First-principles data

Calculations on half-Heusler LiMgP (F-43m) with DFT-PBEsol yield a lowest optical phonon at the zone centre (negative if imaginary) of 307.2 cm⁻¹, a mean electronic relative permittivity of 7.018, a long-wavelength refractive index (mean over directions) of 2.649 and a birefringence (extraordinary less ordinary index) of 0.000.